Relaxed structures from a DFT study of the reaction Si-CH3 + HBr → Si-Br + CH4 of one molecule with one Si-CH3 bond in organosilicate glass (SiCOH) with one methyl group to each Si (modelled as Si22C22O33H66)

They can include metastable forms, forms that only their symmetry keeps from distorting, and reference structures, such as a clean host or a free molecule. Many lattices were held, and may come from another functional. Learned potentials proposed many of the starting structures, and made any amorphous part.

A cell of the film after the reaction, with the volatile product taken out (1 Br, 21 C, 63 H, 33 O and 22 Si atoms), relaxed in r2SCAN+rVV10:
140
Lattice="11.0894 -0.0019 -0.0105 -0.0254 12.0279 0.3979 -0.02 0.3939 12.4046" pbc="T T T"
H 0.91 1.903 0.141
Si 4.656 3.558 0.213
C 5.729 2.067 0.31
C 0.745 2.979 0.261
H 10.774 3.125 0.47
O 5.506 4.872 0.678
O 6.114 7.41 0.925
Si 6.316 9.04 1.019
O 3.389 3.396 1.224
H 6.09 1.916 1.332
O 3.637 6.645 1.255
H 3.935 9.58 1.29
Si 5.182 6.225 1.53
H 10.698 0.109 1.636
Si 1.823 3.604 1.613
Si 2.048 6.68 1.589
H 9.042 2.633 1.9
H 9.515 4.342 1.944
O 1.539 5.176 1.95
H 9.989 7.161 1.927
O 7.681 9.316 1.881
C 4.843 9.787 1.868
H 4.948 10.873 1.959
H 7.811 3.886 2.107
H 8.43 6.392 2.226
H 0.883 10.951 2.18
C 8.835 3.601 2.373
H 1.014 0.463 2.668
C 9.199 7.03 2.669
H 2.049 8.835 2.747
C 0.31 11.7 2.738
H 7.373 12.047 2.822
H 4.703 9.38 2.877
O 1.543 2.781 2.985
C 1.711 7.823 2.987
Si 8.481 8.654 3.131
C 5.437 5.936 3.33
H 0.652 7.88 3.251
H 6.023 0.576 3.396
H 9.621 6.504 3.528
H 6.468 5.686 3.598
O 9.671 9.656 3.564
H 4.8 5.104 3.655
C 6.906 11.996 3.812
H 5.155 6.82 3.914
H 2.256 7.506 3.884
H 6.609 10.956 3.976
Si 10.516 10.91 4.132
Si 9.042 3.449 4.199
O 7.42 8.496 4.362
Si 1.099 2.98 4.541
O 10.611 3.324 4.598
Si 8.085 0.549 4.723
O 8.211 2.16 4.71
H 4.394 1.509 4.899
H 1.981 5.264 4.852
H 3.82 11.898 4.911
O 9.543 11.95 4.903
O 8.427 4.736 4.973
O 0.492 10.345 5.241
C 4.02 0.575 5.334
O 1.351 1.552 5.281
H 3.182 4.034 5.281
C 2.118 4.294 5.341
H 10.452 7.13 5.482
Si 7.347 8.312 5.976
H 0.018 5.618 6.126
H 4.91 8.401 6.193
Si 2.464 0.882 6.26
Si 8.679 5.611 6.322
C 10.349 6.384 6.277
H 1.876 4.402 6.404
O 7.505 6.743 6.372
H 5.63 10.011 6.35
H 4.787 12.199 6.369
C 5.755 8.956 6.611
O 8.621 9.136 6.588
O 7.485 12.147 6.578
Si 0.897 10.27 6.792
Br 2.129 8.444 7.007
H 10.586 6.878 7.221
O 1.806 11.518 7.238
O 2.764 1.852 7.53
O 8.518 4.639 7.617
H 5.698 8.868 7.702
H 3.496 5.984 7.84
O 10.719 10.166 7.768
O 9.064 1.248 8.006
Si 9.218 9.599 8.013
H 5.92 1.655 8.247
H 4.878 4.945 8.2
Si 7.81 12.242 8.166
C 4.163 5.648 8.641
C 6.315 0.725 8.672
O 0.43 1.891 8.699
O 8.297 10.76 8.661
Si 2.009 2.15 8.948
H 4.724 6.517 8.997
O 9.23 8.357 9.029
H 5.506 11.991 8.992
Si 9.998 1.779 9.23
Si 8.813 4.657 9.219
O 2.219 3.713 9.329
O 9.882 5.846 9.53
H 3.33 8.748 9.64
H 6.511 0.894 9.736
O 9.482 3.252 9.67
H 6.792 5.864 9.948
H 6.535 4.119 9.952
Si 3.171 4.859 9.976
Si 9.961 7.367 10.092
C 2.7 1.022 10.234
C 7.264 4.903 10.176
O 0.434 7.808 10.168
H 3.783 1.165 10.32
H 2.492 12.009 10.342
C 9.902 0.625 10.667
O 2.232 5.943 10.74
C 3.106 8.671 10.708
H 10.271 11.667 10.796
H 8.869 0.485 11.005
Si 1.754 7.47 11.047
O 4.114 4.139 11.092
H 2.835 9.669 11.07
H 5.636 10.08 11.128
H 2.257 1.188 11.221
H 4.012 8.355 11.237
H 7.375 9.745 11.197
H 7.462 4.88 11.253
H 10.479 1.005 11.516
H 0.936 3.864 11.711
H 8.063 7.333 11.665
C 9.145 7.476 11.728
C 6.533 10.176 11.748
H 6.733 11.247 11.867
H 6.582 2.562 12.061
H 9.333 8.439 12.214
H 5.158 1.562 12.416
H 9.545 6.692 12.379
O 1.299 7.557 12.619

A cell of the film after the reaction, with the volatile product taken out (1 Br, 21 C, 63 H, 33 O and 22 Si atoms), relaxed in r2SCAN+rVV10:
140
Lattice="11.0894 -0.0019 -0.0105 -0.0254 12.0279 0.3979 -0.02 0.3939 12.4046" pbc="T T T"
H 0.998 1.86 0.189
C 5.805 2.101 0.237
Si 4.708 3.578 0.182
C 0.795 2.925 0.338
O 1.321 7.142 0.26
H 10.833 3.021 0.608
O 5.547 4.9 0.645
O 6.138 7.433 0.94
Si 6.339 9.062 1.036
O 3.464 3.389 1.217
H 6.173 1.927 1.252
O 3.663 6.648 1.259
H 3.959 9.582 1.349
Si 5.212 6.234 1.524
H 10.659 0.11 1.647
Si 1.907 3.576 1.648
Si 2.08 6.658 1.621
H 8.959 2.603 1.86
H 9.443 4.309 1.865
H 10.022 7.177 1.884
O 7.718 9.333 1.881
C 4.876 9.802 1.908
O 1.603 5.144 1.98
H 4.97 10.889 1.992
H 7.748 3.865 2.113
H 8.472 6.389 2.197
H 0.883 10.995 2.175
C 8.782 3.576 2.334
C 9.24 7.031 2.634
H 0.975 0.507 2.666
C 0.292 11.723 2.741
H 2.005 8.816 2.781
H 7.402 12.084 2.828
H 4.758 9.398 2.921
O 1.689 2.76 3.037
C 1.745 7.784 3.034
Si 8.516 8.646 3.12
C 5.467 5.914 3.32
H 6.052 0.606 3.407
H 0.699 7.773 3.35
H 9.679 6.505 3.485
H 4.842 5.066 3.628
H 6.501 5.678 3.586
O 9.707 9.636 3.577
C 6.933 12.023 3.817
H 5.169 6.783 3.917
H 2.353 7.503 3.902
H 6.634 10.982 3.969
Si 10.535 10.903 4.141
Si 9.066 3.453 4.152
O 7.451 8.469 4.345
O 10.65 3.354 4.491
Si 1.134 2.991 4.553
Si 8.112 0.554 4.738
O 8.279 2.161 4.722
O 8.46 4.749 4.918
H 2.045 5.263 4.873
O 9.554 11.915 4.939
H 3.823 12.055 4.875
H 4.393 1.631 4.989
O 0.538 10.349 5.23
O 1.318 1.572 5.332
C 4.017 0.666 5.352
C 2.11 4.307 5.403
H 3.168 4.022 5.45
H 10.35 7.37 5.54
H 0.031 5.795 5.743
H 4.808 0.217 5.961
Si 7.351 8.296 5.958
H 4.908 8.339 6.122
C 10.373 6.466 6.158
Si 2.455 0.907 6.289
Si 8.735 5.629 6.26
H 5.591 9.964 6.286
H 1.769 4.455 6.433
O 7.533 6.73 6.367
C 5.733 8.912 6.555
O 8.592 9.152 6.588
O 7.485 12.171 6.587
Si 0.913 10.277 6.791
Br 2.126 8.448 7.055
H 10.724 6.757 7.151
O 1.831 11.518 7.239
O 8.656 4.638 7.547
O 2.738 1.858 7.578
H 5.652 8.829 7.645
O 10.708 10.197 7.733
H 3.345 5.925 7.816
Si 9.217 9.617 8
O 9.02 1.275 8.051
H 4.756 4.916 8.143
H 5.862 1.616 8.239
Si 7.79 12.249 8.18
C 4.049 5.618 8.596
C 6.272 0.695 8.667
O 8.3 10.772 8.664
O 0.405 1.824 8.76
H 4.61 6.503 8.912
Si 1.98 2.112 9.003
O 9.257 8.374 9.012
H 5.481 11.944 8.977
Si 8.863 4.686 9.163
Si 9.963 1.788 9.274
O 2.162 3.67 9.415
O 9.925 5.872 9.505
H 6.452 0.867 9.734
O 9.501 3.289 9.676
H 6.811 5.921 9.718
H 3.332 8.731 9.684
H 6.542 4.177 9.769
Si 3.126 4.845 9.989
C 7.259 4.966 10.015
Si 9.971 7.387 10.087
O 0.437 7.839 10.216
C 2.702 0.967 10.257
H 2.529 11.961 10.323
H 3.779 1.139 10.351
C 9.811 0.679 10.742
O 2.2 5.931 10.767
C 3.116 8.65 10.753
H 10.107 11.688 10.898
H 8.778 0.624 11.103
O 4.133 4.17 11.075
H 7.379 4.981 11.103
Si 1.75 7.463 11.09
H 2.855 9.649 11.12
H 2.251 1.078 11.247
H 7.364 9.774 11.199
H 5.625 10.111 11.159
H 4.023 8.327 11.274
H 10.43 1.047 11.567
H 8.027 7.335 11.601
C 9.107 7.471 11.7
H 0.914 3.835 11.788
C 6.532 10.204 11.765
H 6.736 11.275 11.885
H 6.652 2.628 11.985
H 9.284 8.425 12.206
H 5.245 1.597 12.32
H 9.483 6.675 12.35

A cell of the film after the gas was taken out (22 C, 66 H, 33 O and 22 Si atoms), relaxed in r2SCAN+rVV10:
143
Lattice="11.0894 -0.0019 -0.0105 -0.0254 12.0279 0.3979 -0.02 0.3939 12.4046" pbc="T T T"
C 5.802 2.031 0.231
Si 4.704 3.508 0.178
H 0.904 1.758 0.299
O 1.315 7.099 0.311
C 0.779 2.844 0.366
H 10.82 3.039 0.593
O 5.541 4.83 0.648
O 6.139 7.359 0.98
Si 6.336 8.988 1.102
H 6.169 1.857 1.247
O 3.458 3.313 1.208
O 3.664 6.579 1.278
H 3.953 9.5 1.429
Si 5.211 6.153 1.543
Si 1.907 3.498 1.662
Si 2.084 6.584 1.655
H 8.996 2.515 1.913
H 9.442 4.231 1.918
H 10.039 7.122 1.944
O 7.715 9.249 1.947
O 1.607 5.067 1.994
C 4.872 9.708 1.99
H 4.965 10.794 2.095
H 10.618 12.036 2.12
H 7.759 3.75 2.174
H 8.496 6.314 2.238
H 0.864 10.887 2.233
C 8.8 3.483 2.389
H 0.977 0.401 2.718
C 9.255 6.959 2.688
C 0.285 11.62 2.806
H 2.013 8.727 2.851
H 7.434 12.03 2.883
H 4.757 9.284 2.995
O 1.706 2.684 3.053
C 1.768 7.688 3.091
Si 8.512 8.562 3.186
C 5.461 5.806 3.335
H 0.731 7.661 3.432
H 6.079 0.548 3.46
H 9.693 6.426 3.535
H 4.836 4.955 3.631
H 6.496 5.568 3.598
O 9.687 9.557 3.664
H 5.164 6.668 3.943
H 2.405 7.393 3.933
C 6.96 11.963 3.869
H 6.657 10.921 4.012
Si 9.099 3.368 4.206
Si 10.547 10.81 4.226
O 7.434 8.355 4.397
O 10.685 3.274 4.532
Si 1.166 2.894 4.579
Si 8.132 0.479 4.803
O 8.309 2.087 4.794
H 2.072 5.164 4.895
H 4.397 1.435 5.025
O 8.508 4.678 4.963
H 3.817 11.841 4.987
O 9.571 11.835 5.018
O 1.346 1.47 5.341
O 0.551 10.239 5.293
C 4.009 0.494 5.432
C 2.151 4.208 5.424
H 3.211 3.929 5.454
H 10.368 7.286 5.59
H 0.07 5.728 5.878
Si 7.322 8.182 6.009
C 10.389 6.406 6.242
H 4.886 8.076 6.186
Si 2.436 0.787 6.342
Si 8.759 5.542 6.316
H 5.46 9.758 6.255
O 7.541 6.623 6.426
H 1.719 7.858 6.361
H 1.828 4.352 6.461
H 4.766 12.098 6.466
C 5.667 8.734 6.582
O 7.479 12.097 6.642
O 8.521 9.072 6.657
Si 0.924 10.125 6.871
C 1.919 8.597 7.143
H 2.988 8.825 7.134
H 10.694 6.737 7.239
O 1.786 11.43 7.317
O 2.72 1.781 7.602
O 8.689 4.537 7.592
H 5.603 8.706 7.676
O 10.661 10.11 7.767
H 3.301 6.109 7.948
O 9.013 1.195 8.104
H 4.663 4.99 8.093
H 1.67 8.142 8.106
Si 9.182 9.543 8.054
Si 7.777 12.175 8.236
H 5.86 1.564 8.297
C 6.264 0.639 8.723
C 4.02 5.676 8.653
O 8.263 10.693 8.73
O 0.386 1.829 8.786
Si 1.967 2.088 9.016
H 4.648 6.488 9.033
H 5.465 11.896 9.037
O 9.225 8.29 9.065
Si 8.844 4.603 9.213
Si 9.955 1.721 9.321
O 2.173 3.657 9.384
O 9.905 5.788 9.569
H 6.491 4.152 9.744
H 6.81 5.887 9.685
H 3.304 8.649 9.697
H 6.449 0.808 9.789
O 9.444 3.2 9.758
Si 3.12 4.816 10.01
C 7.22 4.924 10.009
Si 9.943 7.308 10.139
C 2.672 0.977 10.309
O 0.418 7.755 10.254
H 3.757 1.113 10.368
H 2.453 11.962 10.431
C 9.859 0.576 10.764
O 2.188 5.864 10.838
C 3.083 8.591 10.767
H 10.185 11.604 10.884
H 8.832 0.474 11.133
O 4.134 4.108 11.069
H 7.302 4.947 11.1
Si 1.73 7.397 11.14
H 2.812 9.596 11.108
H 5.61 10.07 11.239
H 2.252 1.156 11.303
H 3.995 8.291 11.293
H 7.349 9.735 11.264
H 10.473 0.936 11.594
H 8.018 7.255 11.671
H 0.962 3.673 11.788
C 9.098 7.401 11.759
C 6.52 10.155 11.841
H 6.65 2.558 11.98
H 6.723 11.224 11.976
H 5.242 1.528 12.315
H 9.271 8.361 12.255
H 9.486 6.614 12.413
